Simulation summary

OsAl in Pm-3m, interstitial P, under 1 bar of P2, if no compound forms; r2SCAN+rVV10 on rescaled r2SCAN geometries (remark: not checked against measurements); log10 of the phosphorus solubility (atoms per host atom) at 100 °C: -40.7; log10 of the phosphorus solubility (atoms per host atom) at 400 °C: -24.8; log10 of the phosphorus solubility (atoms per host atom) at 800 °C: -17.4
Ti2N (dititanium nitride) in P42/mnm, P interstitial, host N forced off its site and replaced there by P, exposed to 1 bar PH3 + 1 bar H2, compound formation suppressed; PBEsol on rescaled r2SCAN geometries (remark: not checked against measurements; the lowest interstitial has a host atom off its site, which may take a high barrier to reach; in the undisturbed crystal it would dissolve less, bind to vacancies more strongly and perhaps move faster; beyond the dilute limit, so only a formal value); log10 of the phosphorus solubility (atoms per host atom) at 800 °C: -1.6
NbAl3 (niobium trialuminide) in I4/mmm, P interstitial, P2 partial pressure of 1 bar, provided no compound precipitates; PBEsol on rescaled r2SCAN geometries (remark: not checked against measurements); log10 of the phosphorus solubility (atoms per host atom) at 100 °C: -41.8; log10 of the phosphorus solubility (atoms per host atom) at 400 °C: -25.2; log10 of the phosphorus solubility (atoms per host atom) at 800 °C: -17.4